| Crystal | Symmetry | System | Theory | Remark | Result |
|---|---|---|---|---|---|
| amorphous InGaZnO4 of low density (5.53 g/cm³) | - | In atom (bonded to 6 O; 3.94 Å from the defect) at an O vacancy (charge +2; the missing O was bonded to 3 In and 1 Ga; nearest metals Ga at 2.1 Å, In at 2.3 Å, In at 2.6 Å, In at 2.6 Å and Ga at 3.3 Å) | r²SCAN | such values missed their lab check, which had only other elements; a learned potential made the glass; includes a lasting rearrangement of the glass | quadrupole coupling C_Q of ¹¹⁵In 133 MHz; field-gradient asymmetry η 0.76 |
| bare W(110) | - | reaction [S]* + Hf(NMe2)4 → NMe2* + [S]Hf(NMe2)3 (Hf(NMe2)4 = tetrakis(dimethylamido)hafnium) at a full inhibitor layer of butanethiol (bound by BuSH → C4H9* + S* + ½ H2; 2.7 per nm²), less one molecule per cell,, 1.48 nm² cell | optB88-vdW//r2SCAN+rVV10 | not checked against measurements | reaction energy (from the separated reactants to the separated products) 2.90 eV |
| an O vacancy near the interface of amorphous Al2O3 on bixbyite In2O3(001) | - | 2.5 Å into the bixbyite In2O3 from interface 2, total charge 0, reaction: the O vacancy + H2 → 2 H on its cations | RPBE + transition-state theory with a kT/h prefactor | one path at one site in one model; not checked against measurements | log10 of the zero-point-corrected forward rate per second (at 125 °C) 8.1; log10 of the zero-point-corrected forward rate per second (at 400 °C) 10.3; log10 of the zero-point-corrected reverse rate per second (at 125 °C) 0.5; log10 of the zero-point-corrected reverse rate per second (at 400 °C) 5.8 |
| argon–indium neutral-atom pair in isolation | - | for the lowest-energy unrestricted determinant found | scalar-relativistic r2SCAN | - | expectation value of S² (1.2 Å apart) 0.76; expectation value of S² (1.3 Å apart) 0.76; expectation value of S² (1.4 Å apart) 0.76; expectation value of S² (1.5 Å apart) 0.76; expectation value of S² (1.6 Å apart) 0.76; expectation value of S² (1.8 Å apart) 0.76 |
| SiICH2CHCH2* → SiCH2CHCH2* + I* on the Si-terminated NiSi2(111) surface | - | - | rev-vdW-DF2 | this method missed its lab check | activation barrier from the adsorbed reactant 0.19 eV |
| Cl interstitial in amorphous In-Zn-O (In:Zn = 1:2) | - | at a site where it rests at charge -1 as a chloride ion, with Cl bonded to Zn at 2.25 Å, Zn at 2.53 Å, In at 2.59 Å, Fermi level at the conduction band minimum, against ½Cl2 | HSE06 | a learned potential made the glass; not checked against measurements; one site in one model | formation energy (charge -1) -0.22 eV |
| an adatom of F on free-standing monolayer arsenene (buckled honeycomb) | - | - | HSE06 | such sites, shapes and spins missed their lab check | net spin moment (charge +1) 0.0 μB; distance from the F atom to its nearest neighbour, As (charge +1) 1.74 Å; height of the F atom above the sheet's outer atomic plane (charge +1) 1.13 Å; Bader charge of the F atom (charge +1) -0.69 e; net spin moment (charge 0) 1 μB; distance from the F atom to its nearest neighbour, As (charge 0) 1.81 Å |
| H2S* on bixbyite In2O3(111) fluorinated to 10.1 F per nm² | - | molecularly adsorbed at 0.56 per nm² | r2SCAN+rVV10 | one of several forms of this termination; a bond of the surface opens | shortest bond from adsorbate S to surface In 2.61 Å; shortest hydrogen bond (S-H···F, from the adsorbate's H to the acceptor) 1.63 Å; largest change in S-H bond length on adsorption 0.056 Å |
| amorphous SiO2 surface bearing 4.1 OH groups per nm² | - | reaction [C4H12NSi]* + Mo(PhEt)2 → [C4H12NSi]Mo(PhEt)* + PhEt (Mo(PhEt)2 = bis(ethylbenzene)molybdenum) at a full inhibitor layer of bis(dimethylamino)dimethylsilane (bound by SiMe2(NMe2)2 + H* → SiC4H12N* + C2H7N; 2.1 per nm²), 1.45 nm² periodic slab, gas held at 10 Pa | transition-state theory on HSE06-D3(BJ)//r2SCAN+rVV10 | not checked against measurements; from a constrained structure, not a true saddle; one patch of a glass that a learned potential made; the slab has a lower form; with estimated vibrations | log10 of the net rate per site in s⁻¹, ignoring competing reactions (150 °C) -19.3; log10 of the net rate per site in s⁻¹, ignoring competing reactions (250 °C) -15.7; log10 of the net rate per site in s⁻¹, ignoring competing reactions (350 °C) -13.4 |
| amorphous In-Ga-Zn-O (In:Ga:Zn = 2:1:3) | - | In atom (with a share of the trapped electrons; neighbours O at 2.20, 2.28 and 2.34 Å; nearest metal Ga at 3.21 Å; 1.92 Å from the defect) at an O vacancy (charge 0; the missing O was bonded to 2 In, 1 Ga and 1 Zn; nearest metals In at 1.9 Å, In at 2.2 Å, Ga at 2.4 Å, Zn at 3.0 Å and Zn at 3.4 Å) | r2SCAN ΔSCF | not checked against measurements; a learned potential made the glass; includes a lasting rearrangement of the glass | core-level In 3d binding-energy shift (relative to its element's mean in the defect-free film) -0.43 eV |
| hexagonal tungsten carbide (WC) | P-6m2 | freestanding 1.77 nm thick membrane with (10-10) surface orientation, made, 14 atomic planes, asymmetric terminations, upper face ending in C, 300 K, conduction in the [0001] direction, site-projected within atomic spheres | r²SCAN | magnetic here, unlike the bulk, perhaps spuriously; functionals differ widely on its moments; another spin state competes | share of the ballistic conductance (layer 7 from the top, C) 0.9 %; share of the ballistic conductance (layer 8 from the top, W) 4.2 %; share of the ballistic conductance (layer 9 from the top, C) 0.7 %; share of the ballistic conductance (layer 10 from the top, W) 5.2 %; share of the ballistic conductance (layer 11 from the top, C) 1.3 %; share of the ballistic conductance (layer 12 from the top, W) 9.2 % |
| gaseous MoO2(OEt) | - | name: ethoxodioxomolybdenum | binary-encounter-Bethe (BEB) theory on Hartree-Fock orbitals with an ωB97M-V threshold | not checked against measurements; Hartree-Fock's electronic state may differ from DFT's | total electron-impact ionization cross section at 70 eV 12.4 Å²; total electron-impact ionization cross section at 100 eV 12.7 Å²; total electron-impact ionization cross section at 200 eV 10.8 Å²; total electron-impact ionization cross section at 500 eV 6.65 Å²; total electron-impact ionization cross section at 1000 eV 4.12 Å² |
| otherwise hydrogen-covered germanium (110) surface | - | reaction GeH2(g) → GeH2* (addition to dangling bonds; the Ge atom bridges the two sites) at two bonded surface atoms (bare Ge and bare Ge), lateral cell area of 1.36 nm² | RPBE//r2SCAN+rVV10 | not checked against measurements | reaction energy (from the separated reactants to the product) -1.27 eV |
| amorphous In-Ga-Zn-O (In:Ga:Zn = 2:1:2) | - | In atom (bonded to 5 O; 3.79 Å from the defect) at interstitial H (charge -1; as a hydroxyl; nearest metals In at 2.6 Å, In at 2.6 Å, Zn at 2.7 Å, Zn at 2.8 Å and Zn at 3.0 Å) | r²SCAN | not checked against measurements; a learned potential made the glass; it may ionize in a larger cell; metals trap two of the electrons, and in HSE06 such forms are almost never as stable as charge +1; includes a lasting rearrangement of the glass; without the cell's charged background, about 0.2 eV higher per unit of positive charge; with the core hole its sign may differ | initial-state In 1s binding-energy shift (relative to its element's mean in the defect-free film) 0.32 eV; initial-state In 1s binding-energy shift (relative to the same atom without the defect) 0.05 eV |
| otherwise H-passivated Si(001)-(2×1) surface | - | band of the antisymmetric deformation of SiH3 bonded to Ge (2 modes per cell) at the reacting site after the step SiH3CH3(g) → SiH3* + CH3* (at neighbouring atoms of two dimers in one row (bare Ge and bare Ge)), A_cell = 2.4 nm² | PBEsol | not checked against measurements; the product may have lower forms | infrared intensity (per cell, field normal to the surface) 1.9 km/mol |
| rock-salt NbC | Fm-3m | - | r2SCAN+rVV10//rev-vdW-DF2 | not checked against measurements | harmonic enthalpy of formation at 298 K -0.696 eV/atom |
| Nb-doped 2H-MoS2 (P63/mmc) with 4.17% of Mo sites substituted (7.7×10²⁰ cm⁻³) | - | bulk layered host at its undoped r2SCAN+rVV10 lattice constants, regularly spaced neutral dopants, without spin-orbit effects | HSE06 on r2SCAN+rVV10 geometries | this method missed its lab check | computed change in the band gap on doping (between the host-like band edges) -0.108 eV |
| periclase (MgO) | - | boron on the magnesium site next to boron on the magnesium site (B_Mg–B_Mg), charge 0, C2 symmetry, local vibrational mode: the 6th highest of 6 | r²SCAN | its lab check passed, but had no case like this; the structure may be metastable in r2SCAN; may lie within the host's longitudinal optical band | harmonic wavenumber 719 cm-1; harmonic wavenumber (¹⁰B in place of ¹¹B at both of the defect's B) 737 cm-1; harmonic wavenumber (¹⁸O in place of ¹⁶O at an O 1.49 Å from the defect's B) 716 cm-1 |
| electron-impact fragmentation of TaH2F2 gas into the cation TaHF2⁺ and the atomic anion H⁻ | - | - | PBE0-D3(BJ)//ωB97X-D3(BJ) | not checked against measurements | thermochemical threshold energy at 0 K 10.51 eV |
| polar orthorhombic HfO2 (space group Pca2_1) with 3.12% of the cations replaced by Sc and 3.12% by Ta | - | no applied stress, one quasirandom Hf30ScTaO64 supercell, single-domain homogeneous reversal by way of the T phase (P4_2/nmc) | LDA | not checked against measurements | switching barrier 77.7 meV per formula unit; energy of the reversed state relative to the start, with the dopants left in place -0.1 meV per formula unit; spontaneous polarization (half the charge switched along c) 57.0 μC/cm² |
| electron-impact dissociative attachment of SiF3(OSiH3) gas forming SiF2(OSiH3) and F⁻ | - | - | ωB97M-V//ωB97X-D3(BJ) | not checked against measurements | thermochemical threshold energy at 0 K 3.73 eV |
| slab model of the tetragonal HfO2 (001) surface (P42/nmc, free-standing, 6 cation layers) | - | Miller indices referred to a 3.6 × 3.6 × 5.2 Å cell, 1 H2O adsorbed per 25 Å² surface cell on each side | LDA on r2SCAN+rVV10 geometries | not checked against measurements; the film left that phase as it relaxed, and what it became depends on the search | excess energy per surface area (mean of both faces, relative to the crystal and free H2O at 0 K) 0.078 J/m²; energy relative to the bulk monoclinic (P21/c) phase and free H2O at 0 K 135.2 meV per cation |
| cobalt silicide (CoSi2) | - | close-packed ledge of type A, with a fourfold microfacet, on (111)-oriented surfaces, CaF₂ structure, non-reconstructed, from vicinal (223) with monolayer steps separated by 15.2 Å terraces, complete Si–Co–Si sandwich on top, step-edge termination with the third lowest PBEsol energy midway between the Si-rich and Co-rich limits, fewest neighbors on Co (4), 1 fewer Si per edge repeat than bulk and terraces account for | PBEsol | - | lowering of the step energy by relaxation (per period) 148 meV; number of missing neighbours per period (within 2.76 Å, beyond the terraces') 2.67; step period 3.76 Å; step height 3.07 Å |
| wurtzite GaN | - | missing gallium atom next to a fluorine interstitial defect (v_Ga–F_i), charge -1, spin 1/2, about C1 symmetry, nucleus: Ga with 4 N at 1.92 to 1.96 Å, 1.92 Å from the atom with the most spin | HSE06 | the isotropic part lacks core polarization | principal ⁶⁹Ga hyperfine value (smallest in size) -102 MHz; principal ⁶⁹Ga hyperfine value (middle in size) -105 MHz; principal ⁶⁹Ga hyperfine value (largest in size) -107 MHz |
| gas-phase dissociation Sn(tBu)(NMe2)2 → Sn(tBu)(NMe2) + NMe2 | - | - | r2SCAN-D4//ωB97X-D3(BJ) | not checked against measurements | bond dissociation energy at 0 K 1.19 eV |
| atomic chlorine (one atom) on free-standing pristine ML 1H-WS2 | - | - | transition-state theory on r2SCAN+rVV10 | not checked against measurements; the atom probably desorbs more easily than it passes; rough, by a factor of ten or more; no tunnelling | log10 of the rate of crossing the barrier through the sheet in s⁻¹ (from where it lands, 25 °C) -134.9; log10 of the prefactor for crossing the barrier through the sheet in s⁻¹ (from where it lands, 25 °C) 10.3; log10 of the rate of crossing the barrier through the sheet in s⁻¹ (from where it lands, 400 °C) -53.8; log10 of the prefactor for crossing the barrier through the sheet in s⁻¹ (from where it lands, 400 °C) 10.5 |
| lone molybdenum adatom at a close-packed step on Mo(110) whose edge has tungsten in every second site | - | - | transition-state theory on r2SCAN+rVV10 | this method missed its lab check on barriers; the slab's magnetism may be an artefact; the added element's arrangement is assumed; the prefactor is assumed, and may be tenfold off | rate per path of descending the step by exchange (25 °C) 0.034 s⁻¹; rate per path of descending the step by exchange (100 °C) 20 s⁻¹; rate per path of descending the step by exchange (250 °C) 29000 s⁻¹; rate per path of descending the step by exchange (400 °C) 1.6e+06 s⁻¹ |
| alpha-Al2O3 | R-3c | magnesium interstitial defect (Mg_i), +2 charge state, 1 × 10²⁰ defects per cm³, excluding phonon scattering by free carriers | PBEsol (partly with r2SCAN force constants) + T-matrix and Boltzmann transport | the same calculation in r2SCAN missed its lab check on dopants that give free carriers; the defect's scattering is probably a little low | mean phonon-defect scattering rate from the force-constant change alone (2 THz) 0.75 ns⁻¹; mean phonon-defect scattering rate from the force-constant change alone (3 THz) 3.9 ns⁻¹; mean phonon-defect scattering rate from the force-constant change alone (4 THz) 13 ns⁻¹; mean phonon-defect scattering rate from the force-constant change alone (6 THz) 110 ns⁻¹; mean phonon-defect scattering rate from the force-constant change alone (8 THz) 170 ns⁻¹; mean phonon-defect scattering rate from the force-constant change alone (12 THz) 200 ns⁻¹ |
| antipolar orthorhombic (Pbca) HfO2 with Mo on 6.25% of the cation sites and compensating vacancies on 3.12% of the cation sites | - | stress-free, one quasi-random Hf29Mo2O64 cell | r²SCAN | not checked against measurements | shortest edge of the pseudocubic cell 4.989 Å; middle edge of the pseudocubic cell 5.056 Å; longest edge of the pseudocubic cell 5.218 Å |
| Si–O bond cleavage in the silicon oxynitride cluster model Si(OSiH3)2(NH2)-OSiH3 by OH⁻ in aqueous solution | - | 3 additional explicit H₂O, etchant at 1 mol L⁻¹, associative reaction path | ωB97M-V/SMD//B3LYP-D4 | this method missed its lab check | Gibbs energy barrier at 25 °C (largest rise from the reactants or any minimum reached first) 44.8 kJ/mol; log10 of the Eyring rate per bond in s⁻¹ (25 °C, 1 mol/L of etchant) 4.9; log10 of the second-order Eyring rate constant per bond in L mol⁻¹ s⁻¹ (25 °C, dilute limit) 4.9 |
| wurtzite AlN (11-20) slab model (space group P63mc, 10 cation layers, no substrate) | - | 27 Å² surface cell, 1 HCl added to each of the top and bottom faces | one-shot HSE06 on r2SCAN+rVV10 orbitals and geometries | not checked against measurements | surface energy (mean of both faces, relative to the crystal and free HCl at 0 K) 0.8 J/m²; energy relative to the bulk wurtzite (P63mc) phase and free HCl at 0 K 137.9 meV per cation; energy change from the bare film (per HCl taken up, negative if favorable) -2.708 eV |
| gas-phase reaction Al(N(CH3)2)2Cp → Al(N(CH3)2)2 + Cp | - | - | ωB97M(2)//PBE0-D3(BJ) | not checked against measurements | reaction enthalpy at 298 K 325.7 kJ/mol |